DFT results

When CdNa2S2 (Iba2, No. 45) (ion: Na, by: vacancy, directions: 1) is calculated with r2SCAN (on a learned potential's structures, which DFT didn't relax again where its forces were small, with any size correction from that potential's own relaxations), the E_m(V_Na) is 0.05 eV.

We ran r2SCAN on BC2N2Sc (R-3m, No. 166) and found that its net spin moment is 0.00 μB per atom.

When CoO6Ru2 (P-31m, No. 162) is calculated with r2SCAN+U, the maximum atomic magnetic moment μ_max is 2.48 Bohr magnetons, the μ_0M_s is 0.36 T and the energy change from FM to the most stable non-FM ordering is -125 meV per magnetic atom.

When Co9Fe8Th2 (R-3m, No. 166) is calculated with r2SCAN, the maximum atomic magnetic moment μ_max is 2.93 Bohr magnetons, the μ_0M_s is 1.60 T, the spin polarization ratio at the Fermi energy (absolute value) is 64 % and the energy change from FM to the most stable non-FM ordering is 121 meV per magnetic atom.

We ran r2SCAN+rVV10 on IrTe2Tl (P-3m1, No. 164) and found that its calculated density is 9.93 g/cc, its E_compound − E_competing phases is 32 meV atom⁻¹, its cohesive energy is 4.02 eV per atom and its electronic density of states at the Fermi level N(E_F) is 0.22 per eV per atom.

We ran r2SCAN on BaLaO6Ti2 (P4/mmm, No. 123) and found that its V/N is 12.5 Å³/atom.

When CLaO (C2/m, No. 12) is calculated with an optimally tuned hybrid (PBE-based), the tuned amount of Fock exchange in the short range is 33.5 % and the quadratic spread of the Wannier function used to tune the functional is 2.02 Å².

We ran r2SCAN on Be4Ge2Sc3 (P-3m1, No. 164) and found that its modulus of rigidity (G) is 79 GPa and its Young's modulus E is 186 GPa.